Simulation summary

crystal; symmetry; functional; result
CaAlPO; Pmc21, orthorhombic; r2SCAN; formation energy -2.1 eV per atom
Zn (zinc); C2/m, monoclinic; r2SCAN; states at the Fermi level per eV per atom of its element (Zn 3d) 0.005
TlSn(SO4)2; R-3, rhombohedral; r2SCAN; sizes of spin moments (with spin-orbit coupling, Sn) 0.23 μB
Rh4IrPt4; I4/mmm, tetragonal; r2SCAN; "states at the Fermi level per eV per atom of its element (Rh 4d) 1.89; states at the Fermi level per eV per atom of its element (Ir 5d) 1.73; states at the Fermi level per eV per atom of its element (Pt 5d) 1.11"
Cu8Ge2As; Immm, orthorhombic; r2SCAN; "mean Bader charge (Cu) 0.10 e; mean Bader charge (Ge) -0.18 e; mean Bader charge (As) -0.48 e"
Rb4HgBr7; C2/m; r²SCAN+rVV10; "mean Bader charge (Rb) 0.85 e; mean Bader charge (Hg) 0.70 e; mean Bader charge (Br) -0.59 e"
PbBrCl (lead chlorobromide); R-3m, rhombohedral; r²SCAN+rVV10; "energy above hull 86 meV/atom; cohesive energy 3.16 eV/atom; density 5.45 g/cm³; formation energy with spin-orbit coupling -1.092 eV/atom"
Ru2ZnP; Cmcm, orthorhombic; r2SCAN; bulk modulus 207 GPa